With hybrid DFT (HSE06), we obtain for interstitial P in orthorhombic YF3 [Pnma] (with the pure elements as reservoirs) (remark: a lower state may be missing; not checked against measurements) a formation energy with Fermi level in mid gap of 6.18 eV, a most stable charge with Fermi level in mid gap of 1 e, a formation energy with Fermi level at valence band top (charge +3) of -8.86 eV, a formation energy with Fermi level at valence band top (charge +1) of 1.07 eV, a formation energy with Fermi level at valence band top (charge 0) of 6.70 eV and a formation energy with Fermi level at valence band top (charge -1) of 12.91 eV.
Calculations on a Ga atom (bonded to 4 O; 3.85 Å from the defect) at interstitial H (charge +1; as a hydroxyl; nearest metals Ga at 2.4 Å, Ga at 2.4 Å, Ga at 2.8 Å, Ga at 3.0 Å and Ga at 3.3 Å) in amorphous-phase Ga2O3 with DFT (r2SCAN) (remark: not checked against measurements; a learned potential made the glass; without the cell's charged background, about 0.2 eV higher per unit of positive charge; with the core hole its sign may differ) yield an initial-state Ga 1s binding-energy shift (relative to its element's mean in the defect-free film) of 0.56 eV and an initial-state Ga 1s binding-energy shift (relative to the same atom without the defect) of 0.13 eV.
Calculations on HCOOH* to HCO* + OH* conversion on a chd-precovered Ru(0001) surface (1.9 chd per nm²) (1.59 nm² cell, chd: 1,3-cyclohexadiene) with harmonic transition-state theory on rev-vdW-DF2 (remark: this method missed its lab check on clean surfaces' barriers; any barrier to entering the layer is left out) yield a log10 of the reaction probability per collision from the gas (300 °C, if the layer doesn't block it) of -0.2.
Calculations on Y-doped InP (F-43m, 6.25% of In sites substituted, 1.2×10²¹ cm⁻³) (without spin-orbit coupling, r2SCAN+rVV10 cell size and shape kept as before doping, periodically spaced neutral dopants) with LAK on r2SCAN geometries (remark: not checked against measurements) yield a mean energy of the Y d level in the conduction band (above the valence band edge) of 2.90 eV, a bottom of the Y d level in the conduction band (above the valence band edge) of 2.50 eV, a top of the Y d level in the conduction band (above the valence band edge) of 3.40 eV, a filling of the Y d level in the conduction band of 0.0 % and a share on Y of the Y d level in the conduction band of 38 %.
With r2SCAN on HSE06 geometries, we obtain for the N-Nb pair (N_O–Nb_Zr) in m-O2Zr (charge +1, spin 1/2, on the O site with 3 Zr at a mean 2.09 Å, about C1 symmetry, nucleus: Nb with 6 O at 1.91 to 2.23 Å and 1 N at 2.02 Å, part of the defect, 2.02 Å from the atom with the most spin) (remark: this charge is never the stable one) a net spin on the atom (in its Voronoi cell) of -0.025 electrons.
Calculations on amorphous MgAl2O4 with one added Rh atom (net charge 0, mean of per-cell minimum-energy sites) with PBEsol on r2SCAN geometries (remark: not checked against measurements; a learned potential made the glass) yield a solution energy (against bulk Rh) of 3.49 eV and a solution energy (against a free Rh atom) of -3.18 eV.
With RPBE on r2SCAN geometries, we obtain for vacancy-mediated migration of Nb in CTa2 [P-3m1, No. 164] (substitutional on the Ta site, paired with V_Ta) (remark: not checked against measurements; activation energies built on it missed their lab check) a migration barrier (within the (001) plane) of 3.07 eV, a upper bound on the migration barrier (in all three dimensions) of 5.69 eV and a top of the highest hop in which the guest moves (above the lowest guest-vacancy pair) of 2.61 eV.
With hybrid DFT (HSE06), we obtain for the Al-Al pair (Al_Ge–Al_Ge) in Ge (total magnetic moment 0 μB for q = 0 and 1 μB for q = -1) (remark: the pair isn't bound at some charges; one charge would lose its carrier to a band) a mass-weighted displacement ΔQ between the charge states (0/-1) of 1.33 amu^½ Å and a largest displacement of an atom between the charge states (0/-1) of 0.08 Å.
Calculations on a Si dangling bond (backed by three Si, a centre of the Pb family) near the interface of SiO2 on Si(110) (0.7 Å into the Si from interface 2, total charge 0, reaction: Si• + H2 → Si-H + H) with RPBE (remark: one path at one site in one model; the same calculation in HSE06 missed its lab check) yield a reaction energy from separated reactants to separated products of 1.42 eV.
Calculations on Si–Si bond rupture in aqueous medium with OH⁻ as the etching species (silicon represented by the cluster Si(SiH3)(OH)2–SiH3) (1 M etchant, no further explicit water, associative path) with r2SCAN-D4/SMD//B3LYP-D4 (remark: this method missed its lab check; the change with temperature is unreliable; with so few waters the barrier may be far off) yield a log10 of the Eyring rate per bond in s⁻¹ (80 °C, 1 mol/L of etchant) of 4.2.
With DD-PBE0 on HSE06 geometries, we obtain for an interstitial Ir atom in alpha-quartz O2Si (charge +2, spin 1/2, about C1 symmetry, nucleus: Ir with 5 O at 2.01 to 2.47 Å, part of the defect and with the most spin) a net spin on the atom (in its Voronoi cell) of 0.874 electrons.
Calculations on a Ga atom (bonded to 4 O; 3.58 Å from the defect) (the higher in coupling of 2 such) at an O vacancy (charge +2; the missing O was bonded to 2 Ga and 2 Zn; nearest metals Ga at 2.0 Å, Zn at 2.4 Å, Ga at 2.8 Å, Zn at 2.9 Å and Zn at 3.3 Å) in a-In–Ga–Zn–O with cation ratio In:Ga:Zn = 1:4:1 with LAK on r2SCAN geometries (remark: such values missed their lab check; a learned potential made the glass) yield a quadrupole coupling C_Q of ⁷¹Ga of 33.7 MHz.
With DD-r2SCAN, we obtain for a Pt substitutional on Al in AlN (total magnetic moment 1 μB for q = +2 and 2 μB for q = +1) a transition level above valence band (+2/+1) of 1.03 eV and a transition level below conduction band (+2/+1) of 5.62 eV.
Calculations on the Na-vacancy pair (Na_Mg–V_Mg) in MgO (charge +1, spin 2, about C2v symmetry, nucleus: Mg with 6 O at 2.00 to 2.23 Å, 4.7 Å from the atom with the most spin, mean of 2 alike) with r2SCAN on HSE06 geometries yield a quadrupole coupling eQVzz/h of ²⁵Mg of 3.43 MHz and a net spin on the atom (in its Voronoi cell) of 0.004 electrons.
With optB86b-vdW on r2SCAN geometries, we obtain for Mn on Ni's site in Ni2Si [Pnma] (the lowest of the inequivalent sites, rich limits set by the pure elements or spontaneous vacancies, ignoring other compounds) (remark: not checked against measurements) a solution energy (Ni-rich, Mn from bulk Mn) of 0.70 eV and a solution energy (Si-rich, Mn from bulk Mn) of -0.11 eV.
Calculations on the C-C pair (C_N–C_N) in N2OSi2 [Cmc2_1, No. 36] (charge 0, spin 1, about C1 symmetry, nucleus: Si with 1 O at 1.62 Å, 2 N at 1.72 to 1.73 Å and 1 C at 1.80 Å, 4.15 Å from the atom with the most spin) with DD-PBE0 on HSE06 geometries (remark: the isotropic part lacks core polarization) yield an isotropic ²⁹Si hyperfine coupling a of 18.2 MHz and an axial ²⁹Si hyperfine coupling b (A∥ = a + 2b) of -0.65 MHz.
With DFT (r2SCAN), we obtain for (100) cleavage through a layer of substitutional Pd on Mo sites in Mo [Im-3m, No. 229] (Γ_Pd = 2.52 nm⁻² (1 per 4 primitive 2D cells), cell charge q = 0, cleaved between atomic planes spaced by 1.58 Å) (remark: not checked against measurements; r2SCAN probably overstates the clean faces' magnetism) a relaxed work of separation (both faces together) of 5.84 J/m².
With binary-encounter-Bethe (BEB) theory on G0W0 levels//ωB97X-D3(BJ), we obtain for gaseous NiH(dmamp) (name: (1-dimethylamino-2-methyl-2-propoxo)hydridonickel) (remark: not checked against measurements) an electron-impact ionization rate coefficient (Maxwellian electrons, kT = 2 eV) of 5.6e-16 m³/s, an electron-impact ionization rate coefficient (Maxwellian electrons, kT = 3 eV) of 4.3e-15 m³/s, an electron-impact ionization rate coefficient (Maxwellian electrons, kT = 5 eV) of 2.8e-14 m³/s and an electron-impact ionization rate coefficient (Maxwellian electrons, kT = 10 eV) of 1.5e-13 m³/s.
With r2SCAN+rVV10, we obtain for RuCp2 adsorbed on bare amorphous Al2O3 (undissociated, 0.90 molecules/nm²) (remark: not checked against measurements; one small patch, and a learned potential made the glass; a bond of the surface opens) an adsorption energy (negative if bound) of -1.18 eV.
Calculations on an O atom (bonded to 1 In and 3 Zn; 3.27 Å from the defect) at an O vacancy holding one H (charge -1; as H on metal; the missing O was bonded to 1 In and 3 Zn; nearest metals In at 1.6 Å, Zn at 2.0 Å, Zn at 2.0 Å, Zn at 2.2 Å and Zn at 3.1 Å) in a-In–Ga–Zn–O with cation ratio In:Ga:Zn = 2:1:3 with LAK on r2SCAN geometries (remark: such values missed their lab check; a learned potential made the glass; it may ionize in a larger cell; metals trap two of the electrons, and in HSE06 such forms are almost never as stable as charge +1) yield a quadrupole coupling C_Q of ¹⁷O of 2.80 MHz.
With LAK on r2SCAN geometries, we obtain for hexagonal ZnO (P63mc) with V substituting for 2.78% of the Zn atoms (1.2×10²¹ cm⁻³) (periodically doped with neutral impurities, r2SCAN cell parameters from before doping, excluding SOC) (remark: not checked against measurements) a Fermi level above the conduction band edge (undoped host with as many electrons in jellium) of 1.185 eV.
With binary-encounter-Bethe (BEB) theory on G0W0 levels//ωB97X-D3(BJ), we obtain for gaseous HfI3 (name: hafnium triiodide) (remark: not checked against measurements) a total electron-impact ionization cross section at 50 eV of 21.3 Å², a total electron-impact ionization cross section at 70 eV of 20.8 Å², a total electron-impact ionization cross section at 100 eV of 18.9 Å², a total electron-impact ionization cross section at 200 eV of 13.7 Å², a total electron-impact ionization cross section at 500 eV of 7.53 Å² and a total electron-impact ionization cross section at 1000 eV of 4.44 Å².
With harmonic transition-state theory on r2SCAN+rVV10//rev-vdW-DF2, we obtain for the reaction Al(hfac)Cl2* → Al(hfac)Cl* + Cl* on Al/Cu-terminated θ-CuAl2(101) (hfac: hexafluoroacetylacetonate) (remark: the same calculation in rev-vdW-DF2 missed its lab check on barriers; an earlier saddle may be higher) a log10 of the backward rate constant in s⁻¹ (300 °C, per site at unit coverages) of 5.1 and a log10 of the reaction probability per collision from the gas (300 °C) of 0.0.
With r2SCAN ΔSCF, we obtain for the Ba-Si pair (Ba_Hf–Si_Hf) in monoclinic HfO2 [P2_1/c, No. 14] (charge -2, atom: Si with 5 O at 1.65 to 1.89 Å, part of the defect) (remark: such values missed their lab check; the frozen core may make Si's shifts 10 to 20% too large) a core-level Si 2p binding-energy shift (relative to Si on Hf's site at charge 0) of -0.45 eV, an initial-state part of the Si 2p shift (relative to Si on Hf's site at charge 0) of -0.32 eV and a final-state (screening) part of the Si 2p shift (relative to Si on Hf's site at charge 0) of -0.13 eV.